Calculated properties

Crystal, Space group, System, Method, Remark, Result, experimental value
YAl2N3, No. 36, -, r2SCAN, -, density 4.12 g/cm³; energy above competing phases 99 meV/atom; cohesive energy 5.92 eV/atom, -
CrFe2As6, P2/m, (011) surface, r2SCAN, -, surface energy 1.3 J/m2, -
LiNb2O5, No. 63, -, r²SCANh, -, volume 12 Å³/atom, -
Mg2HfO4, No. 12, -, DD-RSH-CAM with spin-orbit coupling, -, computed band gap 7.4 eV, -
InAl2P3, No. 9, -, ensemble Monte Carlo (on r²SCAN's valleys corrected by HSE06), -, fall of the electrons' velocity between the field of its maximum and twice that field at 600 K 12 %; maximum drift velocity of electrons at 600 K 0.842 10⁷ cm/s; field at which electrons reach 90% of their maximum velocity at 600 K 92 kV/cm; electron mobility along the field by Monte Carlo at 600 K 140 cm²/(V s); mean energy of electrons at 100 kV/cm and 600 K 0.187 eV; mean velocity of electrons over their first 50 nm at 100 kV/cm and 600 K 0.80 10⁷ cm/s, -
Ti4GaN2, No. 63, -, r2SCAN, -, bulk modulus 195 GPa, -
Hf2ZnN, No. 63, -, "Eliashberg theory (on r²SCAN's linear response, with PBEsol's spin-orbit correction)", -, "coherence length without defects in r2SCAN, with any correction for spin-orbit coupling 140 nm; product of λ and the phonons' mean square energy in r2SCAN, with any correction for spin-orbit coupling 442 meV²; logarithmic mean energy of the phonons that couple 14.5 meV", -
Fe5Sn2B, No. 140, (112) slab, r2SCAN, perhaps lowered by a distortion, surface energy 0.8 J/m2, -
WBSe, No. 166, (0001) slab, r²SCAN+rVV10, -, work function 4.2 eV, -
pseudowollastonite (calcium metasilicate), No. 15, (021) slab, r²SCAN+rVV10, may be polar, surface energy 1.2 J/m2, -
cubic barium tin oxide, No. 221, -, Boltzmann equation in r²SCAN+rVV10, -, "share of the lattice thermal conductivity that is tunnelling between modes at 300 K by the Boltzmann equation in r2SCAN 3.38 %; ratio of the best direction's lattice thermal conductivity to the worst's at 300 K by the Boltzmann equation in r2SCAN 1.00; lattice thermal conductivity in its worst direction at 300 K by the Boltzmann equation in r2SCAN 9.09 W/(m K); mean width of the phonons, as a share of their frequency, at 300 K by the Boltzmann equation in r2SCAN 2.16 %; mean lattice thermal conductivity at 300 K by the Boltzmann equation in r2SCAN 9.09 W/(m K)", "thermal conductivity 9.7 W/(m K) (cubic, ceramic, 298 K, about 95% dense, laser flash)"
magnesium hafnate (MgHfO3), No. 148, -, the Bethe-Salpeter equation for an X-ray absorption spectrum (on r²SCAN's bands), -, cross-section at the first peak of the O K edge by the Bethe-Salpeter equation 1.64 Mb, -